Simulation summary

According to SevenNet-l3i5 (machine-learned potential), NiZnInSb (P3m1) (+1.5% biaxial strain in the (0001) plane) has a mean atomic volume of 20.3 Å³/atom.

According to MACE-MPA-0 (machine-learned potential), Ba2AlSbO6 (P4/mmm) has a VRH shear modulus G of 88.64 GPa, an aggregate Young's modulus Y (VRH) of 217.6 GPa, a c11 of 246.8 GPa, a c12 of 88.91 GPa, a c13 of 92.65 GPa and a c33 of 171.4 GPa.

At the PBE0@PBE level, ZrGeSi2O8 (#143) shows a calculated VBM–CBM gap of 7.25 eV.

At the HSEsol level, a nanosheet of GeSnSSe3 (lattice parameters set to TiSnSSe3 values) (remark: doubtful: the step to a band edge, which was taken from another method's bands, may not hold here) shows an electron affinity χ of 5.45 eV.